First-principles data

A Ga monovacancy adjacent to a substitutional N impurity at the As site (V_Ga–N_As) in gallium monoarsenide (charge state -3, C_3v symmetry) was studied in PBEsol at r2SCAN's lattice, where its mean distance from N to 3 Ga neighbours (for the defect's N, 64-site cell, one k-point) equals 1.922 Å.